{"formula": "N on O's site near the interface of amorphous HfO2 on amorphous In3GaZn2O8", "case": "2.6 Å into the amorphous In3GaZn2O8 from interface 1", "xc": "HISS", "remark": "one site in one model; a metastable level in HSE06; the glass itself may hold the carrier; includes a wider rearrangement of the stack; its depth differs with its charge; the same calculation in HSE06 missed its lab check", "transition level above valence band of amorphous In3GaZn2O8 (+4/+3) [eV]": 2.65, "transition level above valence band of amorphous In3GaZn2O8 (+3/+2) [eV]": 2.64}
{"formula": "beta-Si₃N₄", "sg": "No. 176", "case": "silicon-aluminum pair (SiN–AlSi), charge-state-specific ground-state geometry", "xc": "DFT-r2SCAN", "remark": "the pair may not be bound; not checked against measurements", "transition level above valence band (+2/0) [eV]": 1.21, "pressure coefficient of the transition level's height above the valence band (+2/0) [meV/GPa]": 30, "pressure coefficient of the transition level's depth below the conduction band (+2/0) [meV/GPa]": -15}
{"formula": "amorphous In-Ga-Zn oxide (In:Ga:Zn = 4:1:1)", "case": "In atom (bonded to 5 O and 1 H; to 6 O without the defect; 2.08 Å from the defect) at an O vacancy holding one H (charge +1; as H on metal; the missing O was bonded to 2 In, 1 Ga and 1 Zn; nearest metals Ga at 1.6 Å, Zn at 2.1 Å, In at 2.4 Å, In at 2.5 Å and Ga at 3.2 Å)", "xc": "DFT-r2SCAN", "remark": "such values missed their lab check, which had only other elements; a learned potential made the glass", "quadrupole coupling C_Q of ¹¹⁵In [MHz]": -160, "field-gradient asymmetry η": 0.80}
{"formula": "alpha-Al2O3", "sg": "R-3c", "case": "Ca on Al's site next to interstitial H, charge +1, spin 1/2, about C1 symmetry, nucleus: O with 4 Al at 1.87 to 2.24 Å and 1 O at 2.10 Å, with the most spin", "xc": "DFT-HSE06", "net p spin on the atom (in its PAW sphere) [electrons]": 0.467}
{"formula": "Ru₂Al₃", "sg": "No. 139", "case": "V_Ru–S complex, S with 4 Ru and 5 Al neighbors, one Al leaving its site to form the antisite Al_Ru, incl. vacancy formation, μ_S from H₂S consumed and H₂ released, μ_Ru from pure Ru", "xc": "RPBE on rescaled r²SCAN geometries", "remark": "not checked against measurements", "solution energy (without zero-point energy) [eV]": 1.91, "solution energy (with zero-point energy from r2SCAN) [eV]": 1.84}
{"formula": "solid Nb2(C3H9NSi)2(NMe2)6 (C3H9NSi has SMILES C[Si](C)(C)[N-2])", "case": "hypothetical molecular crystal built by substitution into the Ta analogue's structure, P-1, 6 f.u. per primitive cell", "xc": "rev-vdW-DF2", "density [g/cm³]": 1.340}
{"formula": "short-circuited IrAl(110)/ZrO₂(001)/IrAl(110) capacitor with a ferroelectric Pca2_1 film", "case": "8 cation planes thick, CsCl-type IrAl strained to fit the film, abrupt single-domain model, polarization counted from cubic fluorite, polarized from bottom to top, with one O moved from the film's outermost layer into the electrode at the bottom interface, one per 80 Å², neutral cell, planes counted from the interface that the polarization points away from", "xc": "r²SCAN+rVV10", "remark": "not checked against measurements; an electrode reconstructed", "density of states at the Fermi level in cation plane 1 [per eV per cation]": 0.072, "density of states at the Fermi level in cation plane 2 [per eV per cation]": 0.0028, "density of states at the Fermi level in cation plane 3 [per eV per cation]": 0.00022, "density of states at the Fermi level in cation plane 4 [per eV per cation]": 1.7e-05, "density of states at the Fermi level in cation plane 5 [per eV per cation]": 1.7e-05, "density of states at the Fermi level in cation plane 6 [per eV per cation]": 0.00021}
{"formula": "gaseous SiMe3(CH2Ph)", "case": "name: (benzyl)trimethylsilane", "xc": "binary-encounter-Bethe (BEB) theory on G0W0 levels//ωB97X-D3(BJ)", "remark": "not checked against measurements", "total electron-impact ionization cross section at 70 eV [Å²]": 30.5, "total electron-impact ionization cross section at 100 eV [Å²]": 29.2, "total electron-impact ionization cross section at 200 eV [Å²]": 22.7, "total electron-impact ionization cross section at 500 eV [Å²]": 13.1, "total electron-impact ionization cross section at 1000 eV [Å²]": 7.87}
{"formula": "bilayer of a-HfO₂ on top of a-SiO₂", "case": "interstitial H (charge -1; 1.8 Å into the amorphous SiO2 from the interface; nearest its centre are H at 0.0 Å, Hf at 1.8 Å and O at 2.6 Å) in a stack", "xc": "PBEsol on HSE06 geometries", "remark": "atoms' shifts narrowly missed their lab check; one small model of the interface", "initial-state O 1s binding-energy shift caused by the defect (one atom 3.2 Å from the defect's centre) [eV]": -0.18, "initial-state O 1s binding-energy shift caused by the defect (one atom 3.3 Å from the defect's centre) [eV]": -0.23, "initial-state Si 2p binding-energy shift caused by the defect (one atom 3.4 Å from the defect's centre) [eV]": -0.25, "initial-state Si 2p binding-energy shift caused by the defect (one atom 3.5 Å from the defect's centre) [eV]": -0.33, "initial-state Si 2p binding-energy shift caused by the defect (one atom 3.6 Å from the defect's centre) [eV]": -0.23, "initial-state O 1s binding-energy shift caused by the defect (one atom 3.6 Å from the defect's centre) [eV]": -0.18}
{"formula": "α-cristobalite SiO2(101) with 4.9 single silanols per nm²", "case": "gain peak (mostly the C-H stretch of CH2 bonded to C and N) in the infrared difference spectrum (after less before, reacting groups only, field normal to the surface, 20 cm-1 line width) of the step O-H* + Hf(NEt2)4 → O-Hf(NEt2)3* + HNEt2, 1.6 nm² cell", "xc": "r²SCAN+rVV10", "remark": "such values missed their lab check in r2SCAN+rVV10; the product may have lower forms", "harmonic wavenumber [cm-1]": 2923}
{"formula": "a-InGaZnO₄ surface at a coverage of 6.9 OH/nm²", "case": "band of the Ga-O stretch of OH bonded to Ga (one mode per cell) at the reacting site before the step O-SiH3* + H2O → O-SiH2(OH)* + H2 (earlier: SiH3(NiPr2) binds at O-H and loses NiPr2 as HNiPr2), A_cell = 1.2 nm²", "xc": "DFT-PBEsol", "remark": "not checked against measurements; one small patch, and a learned potential made the glass; rough, from few k-points", "infrared intensity (per cell, summed over both in-plane directions) [km/mol]": 150}
{"formula": "first transition state in the aqueous cleavage of the B-O bond of B(OH)F-OSi(OH)3 (a cluster model of borosilicate glass) by HO2⁻ (keeping its O-O bond)", "case": "3 further explicit waters, etchant at 1 mol/L, associative path; at this point: B-O forms and H transfer", "xc": "B3LYP-D4/C-PCM", "B-O distance (bond to the leaving group) [Å]": 1.386, "magnitude of the imaginary frequency [cm-1]": 258, "B-O distance (forming bond) [Å]": 1.985, "angle between the forming bond and the bond to the leaving group [degrees]": 100}